Simulation summary

Formula; System; Functional; Remark; Result
amorphous Ga-Zn oxide (Ga:Zn = 1:2); "O atom (neighbours Ga at 1.93 Å (which has 4 O), Ga at 1.93 Å (4 O), Zn at 2.08 Å (3 O), Zn at 2.23 Å (4 O); 4.88 Å from the defect) at an O vacancy holding one H (charge 0; as H on metal; the missing O was bonded to 1 Ga and 3 Zn; nearest metals Ga at 1.7 Å, Zn at 2.0 Å, Zn at 2.8 Å, Zn at 3.1 Å and Ga at 3.5 Å)"; LAK on r2SCAN geometries; "a learned potential made the glass; the structure isn't a minimum in HSE06; it may ionize in a larger cell; this form is never the stable one in HSE06"; "net s spin on the atom (in its PAW sphere) 0.010 electrons; net p spin on the atom (in its PAW sphere) 0.037 electrons"
amorphous In-Ga-Zn-O (In:Ga:Zn = 1:4:1); "Ga atom (neighbours O at 1.84, 1.86, 1.88 and 1.89 Å; nearest metal Ga at 3.14 Å; 4.95 Å from the defect) at an O vacancy with one H 3.0 Å away (charge 0; as a hydroxyl; the missing O was bonded to 1 In and 2 Ga; the metals nearest to the vacant site are Ga at 1.4 Å, In at 1.7 Å, Ga at 1.7 Å, Ga at 3.3 Å and Ga at 3.4 Å)"; r2SCAN; "a learned potential made the glass; it may ionize in a larger cell"; "net s spin on the atom (in its PAW sphere) 0.012 electrons; net p spin on the atom (in its PAW sphere) 0.006 electrons; net d spin on the atom (in its PAW sphere) 0.001 electrons"
amorphous In-Ga-Zn oxide (In:Ga:Zn = 1:1:2); "O atom (neighbours In at 2.12 Å (which has 4 O), In at 2.16 Å (5 O), In at 2.32 Å (5 O), In at 2.40 Å (6 O); 2.87 Å from the defect) at an O vacancy with one H 4.3 Å away (charge 0; as H on metal; the missing O was bonded to 2 In and 2 Zn; the metals nearest to the vacant site are Zn at 1.9 Å, In at 2.1 Å, Zn at 2.2 Å, Zn at 2.6 Å and Zn at 3.2 Å)"; r2SCAN; "a learned potential made the glass; it may ionize in a larger cell; this form is never the stable one in HSE06"; "net s spin on the atom (in its PAW sphere) 0.005 electrons; net p spin on the atom (in its PAW sphere) 0.040 electrons"
amorphous ternary oxide containing gallium and zinc in a mole ratio of 1 to 5; "H atom (neighbours Zn at 1.65 Å (which has 2 O), Zn at 1.73 Å (3 O); nearest O at 2.56 and 2.79 Å) at an O vacancy holding one H (charge 0; as H on metal; the missing O was bonded to 1 Ga and 2 Zn; nearest metals Zn at 1.6 Å, Ga at 1.9 Å, Zn at 1.9 Å, Zn at 3.1 Å and Zn at 3.5 Å)"; r2SCAN; "a learned potential made the glass; it may ionize in a larger cell; this form is never the stable one in HSE06"; net s spin on the atom (in its PAW sphere) 0.034 electrons
amorphous In-Ga-Zn-O (In:Ga:Zn = 3:1:1); "H atom (neighbours In at 1.72 Å (which has 4 O), In at 2.18 Å (4 O); nearest O at 2.11 and 2.61 Å) at an O vacancy with one H 2.4 Å away (charge 0; as H on metal; the missing O was bonded to 3 In and 1 Ga; the metals nearest to the vacant site are Ga at 1.6 Å, In at 2.3 Å, In at 2.5 Å, In at 3.6 Å and Ga at 3.8 Å)"; LAK on r2SCAN geometries; "a learned potential made the glass; it may ionize in a larger cell; this form is never the stable one in HSE06"; net s spin on the atom (in its PAW sphere) 0.022 electrons
amorphous In-Ga-Zn-O (In:Ga:Zn = 1:3:2); "Zn atom (neighbours O at 1.90, 1.95 and 2.09 Å; nearest metal Zn at 2.82 Å; 1.38 Å from the defect) at an O vacancy with one H 3.6 Å away (charge 0; as H on metal; the missing O was bonded to 1 Ga and 3 Zn; the metals nearest to the vacant site are Zn at 1.4 Å, Ga at 1.8 Å, Ga at 3.2 Å, Zn at 3.4 Å and Ga at 3.6 Å)"; r2SCAN; "a learned potential made the glass; this form is never the stable one in HSE06"; "net s spin on the atom (in its PAW sphere) 0.034 electrons; net p spin on the atom (in its PAW sphere) 0.035 electrons; net d spin on the atom (in its PAW sphere) 0.009 electrons"
a-InGaZnO4 at a low density of 5.24 g/cm³; "O atom (neighbours Ga at 1.82 Å (which has 4 O), In at 2.10 Å (4 O), In at 2.12 Å (5 O); 3.36 Å from the defect) at an O vacancy with one H 3.8 Å away (charge 0; as H on metal; the missing O was bonded to 1 In and 2 Zn; the metals nearest to the vacant site are Zn at 1.8 Å, In at 1.9 Å, Zn at 2.1 Å, Zn at 2.5 Å and Zn at 3.2 Å)"; HSE06 on r2SCAN geometries; "a learned potential made the glass; this form is never the stable one in HSE06"; "net s spin on the atom (in its PAW sphere) 0.007 electrons; net p spin on the atom (in its PAW sphere) 0.056 electrons"
amorphous In-Ga-Zn oxide (In:Ga:Zn = 5:1:6); "O atom (neighbours Zn at 2.15 Å (which has 4 O), In at 2.15 Å (6 O), In at 2.17 Å (5 O), In at 2.31 Å (3 O), Zn at 2.39 Å (5 O); 4.4 Å from the defect) at an O vacancy holding one H (charge 0; as H on metal; the missing O was bonded to 1 In, 1 Ga and 1 Zn; nearest metals Ga at 2.0 Å, In at 2.1 Å, Zn at 2.5 Å, Zn at 3.3 Å and Zn at 3.7 Å)"; r2SCAN; "a learned potential made the glass; it may ionize in a larger cell; this form is never the stable one in HSE06"; "net s spin on the atom (in its PAW sphere) 0.005 electrons; net p spin on the atom (in its PAW sphere) 0.058 electrons"
amorphous ternary oxide containing gallium and zinc in a mole ratio of 5 to 1; "Ga atom (neighbours O at 1.81, 1.82, 1.87 and 1.88 Å; nearest metal Ga at 3.10 Å; 4.89 Å from the defect) at an O vacancy holding one H (charge 0; as H on metal; the missing O was bonded to 2 Ga and 2 Zn; nearest metals Zn at 1.8 Å, Ga at 1.9 Å, Ga at 2.0 Å, Zn at 2.2 Å and Ga at 3.3 Å)"; HSE06 on r2SCAN geometries; "a learned potential made the glass; it may ionize in a larger cell; this form is never the stable one in HSE06"; "net s spin on the atom (in its PAW sphere) 0.008 electrons; net p spin on the atom (in its PAW sphere) 0.006 electrons; net d spin on the atom (in its PAW sphere) 0.001 electrons"
amorphous In-Ga oxide (In:Ga = 1:5); "O atom (neighbours Ga at 1.89 Å (which has 4 O), Ga at 1.92 Å (5 O), Ga at 2.07 Å (4 O); 2.68 Å from the defect) at an O vacancy with one H 3.3 Å away (charge 0; as H on metal; the missing O was bonded to 3 Ga; the metals nearest to the vacant site are Ga at 1.4 Å, Ga at 1.8 Å, Ga at 2.2 Å, Ga at 3.2 Å and Ga at 3.6 Å)"; LAK on r2SCAN geometries; "a learned potential made the glass; this form is never the stable one in HSE06"; "net s spin on the atom (in its PAW sphere) 0.009 electrons; net p spin on the atom (in its PAW sphere) 0.057 electrons"
amorphous ternary oxide containing gallium and zinc in a mole ratio of 1 to 1; "O atom (neighbours Ga at 1.84 Å (which has 4 O), Zn at 1.98 Å (4 O), Zn at 2.02 Å (3 O), Zn at 2.08 Å (5 O); 3.36 Å from the defect) at an O vacancy holding one H (charge 0; as H on metal; the missing O was bonded to 1 Ga and 3 Zn; nearest metals Zn at 1.8 Å, Ga at 1.9 Å, Zn at 1.9 Å, Zn at 2.0 Å and Zn at 3.7 Å)"; HSE06 on r2SCAN geometries; "a learned potential made the glass; it may ionize in a larger cell; this form is never the stable one in HSE06"; "net s spin on the atom (in its PAW sphere) 0.006 electrons; net p spin on the atom (in its PAW sphere) 0.034 electrons"
amorphous ternary oxide containing gallium and zinc in a mole ratio of 2 to 1; "H atom (neighbours Ga at 1.66 Å (which has 3 O), Ga at 1.79 Å (3 O); nearest O at 2.52 and 2.67 Å) at an O vacancy holding one H (charge 0; as H on metal; the missing O was bonded to 3 Ga; nearest metals Ga at 1.7 Å, Ga at 2.0 Å, Ga at 2.0 Å, Zn at 3.5 Å and Ga at 3.5 Å)"; HSE06 on r2SCAN geometries; "a learned potential made the glass; this form is never the stable one in HSE06"; net s spin on the atom (in its PAW sphere) 0.033 electrons